Task: estimate the r2SCAN+U result for SrCoO3 (space group Pna21).
Answer: vibrational free energy F_vib at T = 50 K 65 meV/atom, vibrational free energy F_vib at T = 100 K 64 meV/atom, vibrational free energy F_vib at T = 200 K 54 meV/atom, vibrational free energy F_vib at T = 298 K 37 meV/atom, vibrational free energy F_vib at T = 600 K -52 meV/atom and vibrational free energy F_vib at T = 1000 K -225 meV/atom

Q: What does r2SCAN give for the barium lanthanum copper sulfide BaLaCuS3 (space group Pnma, no. 62)?
A: The one-dimensional r.m.s. amplitude of vibration of barium atoms at 298 K is 0.093 angstrom, the one-dimensional r.m.s. amplitude of vibration of lanthanum atoms at 298 K is 0.087 angstrom, the one-dimensional r.m.s. amplitude of vibration of copper atoms at 298 K is 0.118 angstrom and the one-dimensional r.m.s. amplitude of vibration of sulfur atoms at 298 K is 0.092 angstrom.

Q: What does r2SCAN+SOC give for holes in Na4SiO4 (space group P-1) (remark: The holes are so heavy that they may hop rather than move in bands, which the calculation assumes)?
A: The maximum PF/τ at 300 K is 5.5 ×10¹⁰ W/(m K² s), the maximum PF/τ at 600 K is 6.9 ×10¹⁰ W/(m K² s) and the maximum PF/τ at 900 K is 6.8 ×10¹⁰ W/(m K² s).

Task: estimate the r2SCAN result for Li2Nb2SeS3 (space group P3m1, no. 156) (at T = 600 K).
Answer: median v_g (heat carriers, highest-κ direction) 2.5 km s⁻¹ and median lifetime of heat-carrying phonons along the direction of highest thermal conductivity 4.4 ps

Task: estimate the HSE06+SOC result for electron carriers in C12H24CaCl2N6O7 (space group C2, no. 5).
Answer: maximum PF/τ at 300 K 13 ×10¹⁰ W/(m K² s), maximum PF/τ at 600 K 14 ×10¹⁰ W/(m K² s) and maximum PF/τ at 900 K 14 ×10¹⁰ W/(m K² s)

Q: What does r2SCAN+U give for orthorhombic GdTiO3 (remark: without LO-TO splitting)?
A: The ω_max(Γ) is 640 cm-1.

Task: estimate the r2SCAN result for Ga3SiCN3 (space group Pm, no. 6).
Answer: elastic constant C46 3.1 GPa

Task: estimate the r2SCAN and HSE06 result for the sodium ruthenium oxide Na2RuO3 (space group C2/c, no. 15).
Answer: centre of the most intense infrared absorption band 442 cm-1, band strength A of the most intense IR absorption 827 km/mol, summed IR intensity ΣI_IR 3511 km/mol and maximum polar-mode LO frequency ω_LO 662 cm-1